Simulation summary

compound & system & method & remark & result \\
\hline
otherwise H-covered Si(001)-2×1 & reaction Si3H8(g) → SiH(SiH3)2* + H* (dissociative adsorption) at the two atoms of one dimer (bare Si and bare Si), 2.36 nm² cell & transition-state theory on HSE06-D3(BJ)//r²SCAN+rVV10 with a CCSD(T) cluster correction & r2SCAN+rVV10 missed its lab check on barriers & log10 r (r in s⁻¹ per free site), from the gas phase at 1 Torr and 400 °C 2.3; log10 r (r in s⁻¹ per free site), from the gas phase at 1 Torr and 600 °C 2.0; log10 r (r in s⁻¹ per free site), from the gas phase at 1 Torr and 800 °C 1.9; log10 r (r in s⁻¹ per free site), from the gas phase at 1 Torr and 1000 °C 1.8; log10(k/s⁻¹) from the adsorbed state at 400 °C 10.5; log10(k/s⁻¹) from the adsorbed state at 600 °C 11.1 \\
α-cristobalite SiO2(101) with 4.9 single silanols per nm² & reaction O-WF5* + SiH4 → O-WHF4* + SiH3F (ligand swap with a co-reactant; following O-H* + WF6 → O-WF5* + HF; the grafted W is bonded to one O of the surface), 1.63 nm² cell & transition-state theory on RPBE//r²SCAN+rVV10 & not checked against measurements & log10 r (r in s⁻¹ per free site), from the gas phase at 1 Torr and 100 °C -18.9; log10 r (r in s⁻¹ per free site), from the gas phase at 1 Torr and 200 °C -14.6; log10 r (r in s⁻¹ per free site), from the gas phase at 1 Torr and 300 °C -11.7; log10 r (r in s⁻¹ per free site), from the gas phase at 1 Torr and 400 °C -9.7 \\